First-principles data

Task: estimate the r2SCAN result for GaSi3C3N (Pm, No. 6).
Answer: vibrational frequency with the highest IR intensity 783 1/cm, intensity of the strongest infrared line 2326 km/mol, total infrared absorption intensity 10115 km/mol and wavenumber of the highest-lying longitudinal polar phonon 972 1/cm

Q: What does r2SCAN give for Bi2Sr2O2Se3 (C2/m, No. 12)?
A: The vibrational frequency with the highest IR intensity is 507 1/cm, the intensity of the strongest infrared line is 1466 km/mol, the total infrared absorption intensity is 5207 km/mol and the wavenumber of the highest-lying longitudinal polar phonon is 572 1/cm.